Simulation summary

| compound | space group | case | method | remark | result |
|---|---|---|---|---|---|
| trigonal lithium aluminum disulfide (11-20) surface | P3m1 | 5.6 Å thick film | HSE06@PBE | - | ionization potential 7.09 eV |
| hexagonal diamond Sn | P63/mmc | (10-10) surface, 8.0 Å film, hydrogen-capped | PBE+D3 | - | ionization potential 4.54 eV |
| rhombohedral TiTa<sub>3</sub>C<sub>3</sub> | R3m | substitutional Sc impurity at the Ta site (ScTa) (site 1 of 3), 1 in every 12 substituted | LDA | - | energy of substitution -0.27 eV |
| trigonal HfZr<sub>2</sub>N<sub>3</sub> | P-3m1 | - | PBE | - | lowest zone-center optical phonon frequency (negative if imaginary) 118.4 cm⁻¹ |
| monoclinic Al<sub>2</sub>TaNbO<sub>8</sub> | P2 | - | PBEsol | doubtful: it includes the strain energy of another functional's geometry | formation enthalpy -2.98 eV atom⁻¹ |
| rhombohedral InGaS<sub>3</sub> | R3c | - | PBEsol | - | elastic stiffness coefficient c<sub>33</sub> 122.2 GPa; elastic stiffness coefficient c<sub>44</sub> 15.28 GPa; VRH Poisson's ratio 0.369; longitudinal sound speed in the polycrystalline material 4.913 km/s; polycrystalline transverse sound velocity 2.236 km/s; Debye temperature derived from elastic moduli 277.1 K |
| monoclinic ordered PtGe<sub>0.5</sub>Si<sub>0.5</sub> (010) surface | P2<sub>1</sub>/m | 7.3 Å thick film | PBEsol | - | γ<sub>surf</sub> 1.52 J m-2 |
| rhombohedral CdSnF<sub>6</sub> | R-3 | substitutional In impurity at the Cd site (InCd), 1 in every 4 substituted | SCAN | - | calculated widest DOS gap near the Fermi level E<sub>F</sub> 4.129 eV; calculated gap between the highest occupied and lowest unoccupied levels 0.000 eV |